DFT results

Pm-3m AuZn (100)/Pmc21 ScAlN2 (010) [wurtzite (10-10)] stack by r2SCAN+rVV10 (remark: this method failed a lab check: work of separation) => work of separation W_sep 2.21 J/m²